Formula; Symmetry; observed; Functional; Result
CuZnScS3; R3m; -; an optimally tuned hybrid with spin-orbit coupling; theoretical band gap 2.28 eV
Hf2Zr2Pb3B3; P3m1; -; r²SCAN; average volume per atom 19.2 Å³/atom
NiSi3; R-3m; -; r²SCAN; theoretical band gap 0.00 eV
GaPO4; Pbca; GaPO4 (trigonal, P3121): formation enthalpy = -1413 kJ/mol, or -2.441 eV/atom; HSE06; ΔHf -2.25 eV/atom